At the r2SCAN meta-GGA level, CdHfF6 [Fm-3m] (on the lattice of ZnHfF6) (remark: doubtful: two programs disagree under PBEsol) shows a calculated band gap of 6.51 eV.
According to DFT-LDA, GaIn2Cd3P3Se3 [#8] has a calculated band gap of 0.46 eV.
At the HISS level, GeC2Si5 [I-4] shows a calculated band gap of 1.55 eV.
According to r2SCAN+D4, cadmium silicon phosphide (CdSiP2) [#122] ([110] axis strained uniaxially by +2.4%) has a calculated band gap of 1.45 eV. Measurements on unstrained CdSiP2 (chalcopyrite, I-42d) find a band gap of 2.2 eV (298 K).